r²SCAN+rVV10 gives a regular Hf-O bond near the interface of HfO2 on Ge(001) (1.8 Å into the amorphous HfO2 from interface 1, the upper (001) face of Ge against HfO2, total charge 0, reaction: among the atoms of Hf-O + H2O, a step that breaks Ge-Ge, O-Hf, O-Hf, Hf-O and O-H and forms Ge-O, Hf-O, Hf-O and O-H) (remark: one path at one site in one model; a more direct path may be much lower; an end point may not be fully relaxed; r2SCAN's zero-point terms may not suit the hybrids; not checked against measurements) an energy of the transition state with respect to the neutral site plus free H2O of 0.63 eV.